[vdW-DF-C09] PbMnWO6 (space group P312): hole effective mass (harmonic mean over directions) = 0.596 m_0, maximum spin magnetic moment on a single atom = 2.677 μB